Computed values

Within r²SCAN, Zr on the Hf site in Hf2Ge in I4/mcm, #140 (6.25% Zr) is found to have a lattice parameter a of 6.602 Å, a unit-cell parameter c of 5.274 Å, an average distance from the dopant site to its 15 nearest neighbors of 3.206 Å and a volumetric strain based on volume per atom of 0.325 %. Within PBEsol, a neutral Al vacancy (next to 1 Al and 3 Se) in a sheet of Al2SeS (36-atom cell) (remark: doubtful) is found to have a work function φ of 5.71 eV. Within vdW-DF-cx, a film, in (100) orientation, of barium monosilicide (BaSi) (about 7 Å thick, with Sr for the outermost Ba) is found to have a work function φ of 2.49 eV. A (11-20) slab of Ta2CN in P3m1, #156 (8.1 Å film) was studied in PET-OMAD-S (machine-learned potential), where its surface formation energy equals 1.87 J/m². A (0 1 0) slab of SnGeSeTe in R3m, #160 (8.4 Å film) was studied in optB88-vdW (remark: doubtful: it includes the strain energy of another functional's geometry), where its surface formation energy equals 0.39 J/m². Within r²SCAN, AlGa2F9 in P-3m1, #164 (remark: doubtful: it includes the strain energy of another functional's geometry) is found to have a mixing enthalpy with respect to Pm-3m AlF3 and Pm-3m GaF3 of 4.415 meV per atom. P on the Ge site in SnGe in P6_3mc, #186 (1 in 18) was studied in r²SCAN (remark: doubtful), where its ΔE_sub equals 0.36 eV. The (001) surface of W2MoSi6 in C222 (19.8 Å film) was studied in r²SCAN, where its work function φ equals 4.20 eV. Within LDA, the (10-11) surface of A-type Lu2O3 in P-3m1 (8.1 Å film) is found to have an E_vac − E_CBM of 2.52 eV. Experiment gives Lu2O3 (Ia-3) an electron affinity of 2 eV. Within r²SCAN, a (11-20) slab of 2H-aluminum monophosphide (15.5 Å film) is found to have a calculated band gap of 2.24 eV. As measured, bulk AlP (zincblende, F-43m) has a band gap of 2.42 eV (300 K, indirect). Within PBEsol, a neutral W vacancy in a sheet of WSeTe (36-atom cell) is found to have a geometric thickness (center to center of the outermost atoms) of 3.541 Å, a mean outward displacement of first-shell atoms from the defect site of -0.055 Å and a maximum host-atom displacement Δr_max of 0.092 Å. Within r²SCAN, a (11-20) slab of InGaNAs in R3m, #160 (3.7 Å film) is found to have an E_vac − E_CBM of 3.90 eV.